Crystal  Space group  Case  Functional  Remark  Result
isolated system of one neutral carbon atom and one neutral rubidium atom  -  lowest unrestricted SCF solution located  scalar-relativistic r²SCAN  -  expectation value of S² (1.5 Å apart) 0.76; expectation value of S² (1.6 Å apart) 0.76; expectation value of S² (1.8 Å apart) 0.76; expectation value of S² (2 Å apart) 3.76; expectation value of S² (2.2 Å apart) 3.76
the gas-phase reaction CH3CH(CH3)CH(CH3)CH3 → 2 CH3CHCH3  -  -  rev-vdW-DF2//PBE0-D3(BJ)  not checked against measurements  reaction enthalpy at 298 K 328.1 kJ/mol
freestanding HfO2 membrane with (112) faces and 8 cation layers, derived from the tetragonal P42/nmc polymorph  -  Miller indices refer to a 3.6 × 3.6 × 5.2 Å cell, 1×2 supercell, clean surfaces  r²SCAN+rVV10  not checked against measurements; it may have no barrier to the lower form; only metastable  surface stress along the cell's 5.04 Å edge (positive if tensile) -4.36 N/m; surface stress perpendicular to the cell's 5.04 Å edge (positive if tensile) 3.62 N/m; magnitude of the shear surface stress along the cell's 5.04 Å edge 0.52 N/m
N on O's site in amorphous In-Ga-Zn oxide (In:Ga:Zn = 5:1:3)  -  mean over sites  HSE06 (relaxed in HSE06)  a learned potential made the glass; not checked against measurements, and a related check on crystals missed; the sites that gave a value needn't be typical  reaction energy of filling the O vacancy (negative if favourable) (from ½N2, charge +2 when empty and -1 when filled, Fermi level at the conduction band minimum) 1.17 eV
silicon-I  -  Sc(Si), charge 0, spin 1/2, about Cs symmetry, nucleus: Si with 4 Si at 2.32 to 2.36 Å, 2.32 Å from the atom with the most spin, mean of 2 alike  HSE06  sensitive to the k-mesh; rough, as it's sensitive to the k-mesh; the isotropic part lacks core polarization  principal ²⁹Si hyperfine value (smallest in size) 1.59 MHz; principal ²⁹Si hyperfine value (middle in size) 8.25 MHz; principal ²⁹Si hyperfine value (largest in size) 11.2 MHz
monoclinic zirconia  -  (O(i)–O(i)) defect complex, charge +1, spin 1/2, about C1 symmetry, nucleus: O with 1 O at 1.45 Å and 3 Zr at 2.14 to 2.37 Å, part of the defect, 3.83 Å from the atom with the most spin  HSE06  -  principal ¹⁷O hyperfine value (smallest in size) 0.31 MHz; principal ¹⁷O hyperfine value (middle in size) 0.69 MHz; principal ¹⁷O hyperfine value (largest in size) 0.90 MHz; core-polarization part of the isotropic ¹⁷O hyperfine coupling -0.11 MHz
h-boron nitride  P63/mmc  (H(i)–H(i)) defect complex, at the measured lattice, charge +1, spin 1/2, about Cs symmetry, nucleus: B with 1 H at 1.34 Å and 3 N at 1.46 to 1.56 Å, 1.34 Å from the atom with the most spin  r²SCAN on HSE06 geometries  this charge is never the stable one  quadrupole coupling eQVzz/h of ¹¹B -1.47 MHz; net spin on the atom (in its Voronoi cell) 0.043 electrons
transition state for the gas-phase ligand-exchange reaction SiF4 + SiH2Cl2 → SiClF3 + SiH2ClF  -  on the S = 0 spin surface  ωB97X-D3(BJ)  -  Si-F distance (breaking bond) 1.90 Å; Si-F Mayer bond order (breaking bond) 0.55; Si-Cl distance (breaking bond) 2.37 Å; Si-Cl Mayer bond order (breaking bond) 0.58; Si-Cl distance (forming bond) 2.15 Å; Si-Cl Mayer bond order (forming bond) 0.87
gaseous SiH(NCO)⁺  -  doublet, cation of: hydrido(isocyanato)silicon  ωB97X-D3(BJ)  -  Si-H distance 1.497 Å; Si-N distance 1.624 Å; H-Si-N angle 114 degrees
a-InGaZnO4 (cooling rate 270 K/ps)  -  Zn atom (bonded to 5 O; 3.68 Å from the defect) at interstitial H (charge +1; as a hydroxyl; nearest metals Zn at 2.5 Å, Zn at 2.5 Å, In at 2.7 Å, Ga at 3.0 Å and Ga at 3.0 Å)  HSE06 on r²SCAN geometries  such values missed their lab check; a learned potential made the glass  quadrupole coupling C_Q of ⁶⁷Zn 21.4 MHz
reaction Rh(acac)3* + H* → Rh(acac)2* + Hacac* on Rh(211)  -  Hacac: acetylacetone (enol), acac: acetylacetonate  harmonic transition-state theory on RPBE//rev-vdW-DF2  the saddle is only one stage's, and another may be higher; DFT didn't follow the whole path  log10 of the forward rate constant in s⁻¹ (200 °C, per site at unit coverages) -8.5; log10 of the forward rate constant in s⁻¹ (300 °C, per site at unit coverages) -4.8; log10 of the forward rate constant in s⁻¹ (400 °C, per site at unit coverages) -2.1; log10 of the backward rate constant in s⁻¹ (300 °C, per site at unit coverages) -14.4
a-InGaO (In:Ga = 1:2)  -  In atom (bonded to 5 O at 2.02 to 2.18 Å), defect-free quenched configuration #1  LAK on r²SCAN geometries  such values missed their lab check, which had only other elements; a learned potential made the glass  quadrupole coupling C_Q of ¹¹⁵In 170 MHz